Calculated properties

epsilon carbide (Fe3C)
functional: PBEsol
ħω_p (majority spin): 3.2 eV
N(EF) for majority spin: 0.32 per eV per atom
λep for majority-spin carriers: 0.28
transport e-ph coupling strength of majority-spin electrons: 0.29
minority-spin plasma energy: 2.7 eV
minority-spin density of states at the Fermi level: 0.56 per eV per atom

ZrCu4Zn in F-43m, No. 216
functional: r2SCAN
ωp: 1.7 eV
RMS Fermi speed: 0.30 ×10⁶ m/s
ħω_ln: 16 meV
α²F(ω)/ω-weighted RMS phonon energy: 18 meV
electron-phonon coupling constant λ times mean square phonon energy: 39 meV²
λ-weighted median phonon energy: 16 meV

Sr10Si10O in Immm
functional: r2SCAN
plasma frequency along the a axis: 2.3 eV
plasma energy ħω_p in the b direction: 1.4 eV
Drude plasma energy ħω_p in the c direction: 1.0 eV

Sc2In2N in R-3m
functional: r2SCAN
ωp: 5.0 eV
RMS Fermi speed: 0.57 ×10⁶ m/s
Fermi-level density of states g(EF) summed over spin: 0.57 per eV per atom
electron-phonon coupling strength: 0.47
λtr: 0.53
phonon energy ħω where cumulative λtr(ω) reaches λtr/2: 12 meV

MgAlSi in Pnma, No. 62
functional: r2SCAN
plasma frequency along the a axis: 3.3 eV
plasma energy ħω_p in the b direction: 7.0 eV
Drude plasma energy ħω_p in the c direction: 6.2 eV

Sc2CoNiAl in Imm2, No. 44
functional: r2SCAN
plasma frequency along the a axis: 5.8 eV
plasma energy ħω_p in the b direction: 3.7 eV
Drude plasma energy ħω_p in the c direction: 2.8 eV

TbAgSn in P63mc, No. 186
functional: r2SCAN
plasma frequency along the a axis: 2.1 eV
Drude plasma energy ħω_p in the c direction: 1.3 eV

Ni3Pt4Al in I4/mmm
functional: PBEsol
ħω_p (majority spin): 2.9 eV
λep for majority-spin carriers: 0.16
transport e-ph coupling strength of majority-spin electrons: 0.18
minority-spin plasma energy: 2.8 eV
minority-spin density of states at the Fermi level: 0.81 per eV per atom
λep (minority spin): 0.37

HoAu3Al7 in R-3c, No. 167
functional: r2SCAN
ωp: 3.6 eV
RMS Fermi speed: 0.70 ×10⁶ m/s
Fermi-level density of states g(EF) summed over spin: 0.18 per eV per atom
electron-phonon coupling strength: 0.21
λtr: 0.21
phonon energy ħω where cumulative λtr(ω) reaches λtr/2: 18 meV

Lu4Ir7Ge6 in Im-3m
functional: PBEsol + SOC
ωp: 2.5 eV
RMS Fermi speed: 0.33 ×10⁶ m/s
Fermi-level density of states g(EF) summed over spin: 0.37 per eV per atom
electron-phonon coupling strength: 0.25
λtr: 0.28
phonon energy ħω where cumulative λtr(ω) reaches λtr/2: 16 meV

bismuth-IV in Cmce, No. 64
functional: PBEsol + SOC
ωp: 4.1 eV
RMS Fermi speed: 0.59 ×10⁶ m/s
ħω_ln: 3.6 meV
α²F(ω)/ω-weighted RMS phonon energy: 4.8 meV
electron-phonon coupling constant λ times mean square phonon energy: 52 meV²
λ-weighted median phonon energy: 3.7 meV

SrAuSi3 in I4mm
functional: r2SCAN
ωp: 5.1 eV
RMS Fermi speed: 0.90 ×10⁶ m/s
ħω_ln: 19 meV
α²F(ω)/ω-weighted RMS phonon energy: 25 meV
electron-phonon coupling constant λ times mean square phonon energy: 310 meV²
λ-weighted median phonon energy: 18 meV

TmCuAs2 in P4/nmm, No. 129
functional: r2SCAN
ωp: 5.4 eV
RMS Fermi speed: 1.09 ×10⁶ m/s
ħω_ln: 12 meV
α²F(ω)/ω-weighted RMS phonon energy: 14 meV
electron-phonon coupling constant λ times mean square phonon energy: 94 meV²
λ-weighted median phonon energy: 13 meV

TbNi4Si in Cmmm, No. 65
functional: r2SCAN
ωp: 4.5 eV
RMS Fermi speed: 0.42 ×10⁶ m/s
Fermi-level density of states g(EF) summed over spin: 0.58 per eV per atom
electron-phonon coupling strength: 0.27
λtr: 0.28
phonon energy ħω where cumulative λtr(ω) reaches λtr/2: 20 meV

CaAl4 in I4/mmm, No. 139
functional: r2SCAN
ωp: 4.7 eV
RMS Fermi speed: 0.80 ×10⁶ m/s
Fermi-level density of states g(EF) summed over spin: 0.27 per eV per atom
electron-phonon coupling strength: 0.42
λtr: 0.46
phonon energy ħω where cumulative λtr(ω) reaches λtr/2: 14 meV

NdNi2In in Pmma, No. 51
functional: r2SCAN
ωp: 3.7 eV
RMS Fermi speed: 0.45 ×10⁶ m/s
ħω_ln: 12 meV
α²F(ω)/ω-weighted RMS phonon energy: 15 meV
electron-phonon coupling constant λ times mean square phonon energy: 63 meV²
λ-weighted median phonon energy: 13 meV

sudburyite (palladium antimonide) in P63/mmc, No. 194
functional: PBEsol + SOC
ωp: 6.6 eV
RMS Fermi speed: 0.86 ×10⁶ m/s
Fermi-level density of states g(EF) summed over spin: 0.44 per eV per atom
electron-phonon coupling strength: 0.53
λtr: 0.58
phonon energy ħω where cumulative λtr(ω) reaches λtr/2: 7.9 meV

RhGa3 in Cmcm
functional: r2SCAN
ωp: 4.4 eV
RMS Fermi speed: 0.62 ×10⁶ m/s
Fermi-level density of states g(EF) summed over spin: 0.31 per eV per atom
electron-phonon coupling strength: 0.56
λtr: 0.58
phonon energy ħω where cumulative λtr(ω) reaches λtr/2: 12 meV

Ca2Pt2Cd in Immm, No. 71
functional: r2SCAN
plasma frequency along the a axis: 5.7 eV
plasma energy ħω_p in the b direction: 5.2 eV
Drude plasma energy ħω_p in the c direction: 4.2 eV

Sc3MgO in Pm-3m, No. 221
functional: r2SCAN
ωp: 2.8 eV
RMS Fermi speed: 0.33 ×10⁶ m/s
Fermi-level density of states g(EF) summed over spin: 0.51 per eV per atom
electron-phonon coupling strength: 0.21
λtr: 0.21
phonon energy ħω where cumulative λtr(ω) reaches λtr/2: 26 meV

NbB3 in C2/c, No. 15
functional: PBEsol
ωp: 4.8 eV
RMS Fermi speed: 0.58 ×10⁶ m/s
Fermi-level density of states g(EF) summed over spin: 0.22 per eV per atom
electron-phonon coupling strength: 0.40
λtr: 0.42
phonon energy ħω where cumulative λtr(ω) reaches λtr/2: 29 meV

NbNiP2 in Pnma, No. 62
functional: r2SCAN
ωp: 2.7 eV
RMS Fermi speed: 0.37 ×10⁶ m/s
Fermi-level density of states g(EF) summed over spin: 0.29 per eV per atom
electron-phonon coupling strength: 0.28
λtr: 0.28
phonon energy ħω where cumulative λtr(ω) reaches λtr/2: 24 meV

Sr2Pd6As3 in P-62m, No. 189
functional: r2SCAN
ωp: 2.7 eV
RMS Fermi speed: 0.49 ×10⁶ m/s
ħω_ln: 12 meV
α²F(ω)/ω-weighted RMS phonon energy: 15 meV
electron-phonon coupling constant λ times mean square phonon energy: 35 meV²
λ-weighted median phonon energy: 12 meV

CaNiRuB2 in I-4m2
functional: r2SCAN
plasma frequency along the a axis: 2.4 eV
Drude plasma energy ħω_p in the c direction: 0.65 eV

TbPdGa in Pnma, No. 62
functional: r2SCAN
ωp: 3.8 eV
RMS Fermi speed: 0.45 ×10⁶ m/s
Fermi-level density of states g(EF) summed over spin: 0.53 per eV per atom
electron-phonon coupling strength: 0.57
λtr: 0.57
phonon energy ħω where cumulative λtr(ω) reaches λtr/2: 9.6 meV

D022 TaNi3 in I4/mmm, No. 139
functional: r2SCAN
ωp: 4.3 eV
RMS Fermi speed: 0.49 ×10⁶ m/s
ħω_ln: 20 meV
α²F(ω)/ω-weighted RMS phonon energy: 22 meV
electron-phonon coupling constant λ times mean square phonon energy: 79 meV²
λ-weighted median phonon energy: 22 meV

Ta3W in P4/mmm, No. 123
functional: r2SCAN
plasma frequency along the a axis: 8.1 eV
Drude plasma energy ħω_p in the c direction: 8.4 eV

BaLa2Te3 in P-3m1, No. 164
functional: r2SCAN
ωp: 2.7 eV
RMS Fermi speed: 0.45 ×10⁶ m/s
Fermi-level density of states g(EF) summed over spin: 0.51 per eV per atom
electron-phonon coupling strength: 0.31
λtr: 0.36
phonon energy ħω where cumulative λtr(ω) reaches λtr/2: 9.3 meV

Ta4CuGe in I422, No. 97
functional: r2SCAN
ωp: 3.5 eV
RMS Fermi speed: 0.39 ×10⁶ m/s
Fermi-level density of states g(EF) summed over spin: 0.52 per eV per atom
electron-phonon coupling strength: 0.45
λtr: 0.48
phonon energy ħω where cumulative λtr(ω) reaches λtr/2: 13 meV

ScGeSe in P4/nmm, No. 129
functional: r2SCAN
ωp: 5.4 eV
RMS Fermi speed: 0.83 ×10⁶ m/s
Fermi-level density of states g(EF) summed over spin: 0.32 per eV per atom
electron-phonon coupling strength: 0.57
λtr: 0.65
phonon energy ħω where cumulative λtr(ω) reaches λtr/2: 18 meV

Sc4Sb3Se in Cmmm, No. 65
functional: PBEsol + SOC
plasma frequency along the a axis: 3.5 eV
plasma energy ħω_p in the b direction: 3.6 eV
Drude plasma energy ħω_p in the c direction: 3.6 eV

SrMg2Cu2Ge2 in R-3m, No. 166
functional: r2SCAN
ωp: 3.7 eV
RMS Fermi speed: 0.68 ×10⁶ m/s
ħω_ln: 16 meV
α²F(ω)/ω-weighted RMS phonon energy: 19 meV
electron-phonon coupling constant λ times mean square phonon energy: 82 meV²
λ-weighted median phonon energy: 15 meV